{"compound": "nickel gold carbide (Ni3AuC)", "space_group": "Pm-3m", "system": "substitutional nitrogen on the carbon site, site fraction 1/7", "method": "DFT-PBEsol", "substitution energy [eV]": -0.84}
{"compound": "indium gallium aluminum antimonide (InGaAlSb3)", "space_group": "Amm2", "system": "substitutional zinc on the aluminum site, site fraction 1/4", "method": "DFT-HSE06", "substitution energy [eV]": 0.06}
{"compound": "Ga4HgSb4Te", "space_group": "R3m", "system": "substitutional tin on the antimony site (site 3 of 4), site fraction 1/16", "method": "DFT-r2SCAN", "substitution energy [eV]": 0.80}
{"compound": "ZrS2", "space_group": "P63mc", "system": "Se substituting for S (site 1 of 2), 1 in 16", "method": "PET-OMat-S+D3(BJ) (machine-learned potential)", "substitution energy [eV]": 0.50}
{"compound": "Al5As6In2Sb", "space_group": "Cm", "system": "substitutional tin on the aluminum site (site 1 of 5), site fraction 1/10", "method": "DFT-r2SCAN", "substitution energy [eV]": 1.79}
{"compound": "Na2In2GeSe6", "space_group": "Cc", "system": "Al substituting for Ge, 1 in 4", "method": "DFT-HSE06", "remark": "doubtful: it includes the strain energy of another functional's geometry", "substitution energy [eV]": -0.34}
{"compound": "Ca2Zn2In", "space_group": "P4/mbm", "system": "Pb substituting for In, 1 in 6", "method": "DFT-PBEsol", "substitution energy [eV]": -0.06}
{"compound": "Zr4SnS8", "space_group": "R-3m", "system": "Bi substituting for Zr (site 1 of 2), 1 in 8", "method": "PET-MAD-S 1.6 (machine-learned potential)", "substitution energy [eV]": 3.91}
{"compound": "Ca-Ag-Cu compound CaAgCu4", "space_group": "F-43m", "system": "substitutional sodium on the calcium site, site fraction 1/4", "method": "N12", "substitution energy [eV]": 1.19}
{"compound": "copper nickel phosphide (CuNiP)", "space_group": "F-43m", "system": "substitutional gold on the nickel site, site fraction 1/8", "method": "DFT (LDA)", "remark": "doubtful: it includes the strain energy of another functional's geometry", "substitution energy [eV]": 1.59}
{"compound": "As3GaIn3N", "space_group": "P1", "system": "substitutional lead on the gallium site, site fraction 1/4", "method": "r2SCAN+SOC", "remark": "doubtful: it includes the strain energy of another functional's geometry", "substitution energy [eV]": 1.42}
{"compound": "PdSe2", "space_group": "Pa-3", "system": "Y substituting for Pd, 1 in 8", "method": "DFT-PBEsol", "substitution energy [eV]": -2.18}
{"compound": "CrIr3", "space_group": "Pm-3m", "system": "Co substituting for Ir, 1 in 24", "method": "DFT-r2SCAN", "remark": "doubtful: it includes the strain energy of another functional's geometry", "substitution energy [eV]": 0.59}
{"compound": "BrCrSe", "system": "substitutional sulfur on the selenium site in a sheet, site fraction 1/12", "method": "DFT-HSE06", "substitution energy [eV]": -0.26}
{"compound": "Mg4Pt5Al", "space_group": "P4/mmm", "system": "Ga substituting for Al, 1 in 4", "method": "r2SCAN+SOC", "remark": "doubtful: it includes the strain energy of another functional's geometry", "substitution energy [eV]": 1.05}
{"compound": "scandium cobalt selenide (Sc7Co2Se2)", "space_group": "Imm2", "system": "substitutional bismuth on the scandium site (next to 3 Se), site fraction 1/21", "method": "DFT-HSE06", "remark": "doubtful: it includes the strain energy of another functional's geometry", "substitution energy [eV]": 0.55}